r2SCAN gives IrSi3As2 [P1] a mean atoms-in-molecules (AIM) charge on Ir of -1.23 e, a mean atoms-in-molecules (AIM) charge on Si of 1.05 e and a mean atoms-in-molecules (AIM) charge on As of -0.96 e. r2SCAN gives tetragonal thorium osmium platinum silicide (Th2OsPt3Si4) [P-4m2] a Drude plasma frequency of 3.47 eV, an rms electron group velocity at E_F of 5.29 ×10⁵ m/s, a figure of merit ρ_0λ of 22.4 ×10⁻¹⁶ Ω m², a lowest Drude plasma frequency of 2.31 eV, a plasma frequency along the direction where it is highest of 3.93 eV and a ρ_0λ along the best axis of 17.8 ×10⁻¹⁶ Ω m². r2SCAN predicts that C15 GdFe2 has a closest Fe–Fe contact distance of 2.61 angstrom and a Gd–Fe nearest-neighbor distance of 3.06 angstrom. r2SCAN predicts that tetragonal Zr-Fe-Ga compound Zr2Fe2Ga [P4/mbm] has an unscreened free-electron (Drude) plasma energy of 3.62 eV, an unscreened plasma energy (minimum over polarisation directions) of 3.19 eV, a position of the lowest plasmon resonance of 16.17 eV, a total solar absorptance of an opaque surface of 41 %, a visible transmittance T_vis at a film thickness of 10 nm of 19 % and a width of the photon-energy range with hyperbolic dispersion of 0.00 eV. r2SCAN predicts that Mg2RhIn2 [Ibam] has an unscreened free-electron (Drude) plasma energy of 5.01 eV, an unscreened plasma energy (minimum over polarisation directions) of 3.82 eV, a position of the lowest plasmon resonance of 12.13 eV, a LSPR quality factor −ε′/ε″ (λ = 633 nm) of 0.60, a total solar absorptance of an opaque surface of 28 % and a visible transmittance T_vis at a film thickness of 10 nm of 25 %. r2SCAN gives cubic Nb-Pt-Ag compound Nb6PtAg [Pm-3] a real part ε_1 of the complex permittivity for 633 nm light of -7.0 and an imaginary part of the dielectric function at 633 nm of 32. r2SCAN gives orthorhombic Pd-Cu-Au compound Pd7Cu2Au3 [Fmmm] an enthalpy of formation of -0.1 eV per atom. r2SCAN predicts that monoclinic Y2Ru2B2C [C2/m] has an Im ε_inter at ħω = 3 eV of 13 and an Im ε_inter at ħω = 5 eV of 8.2.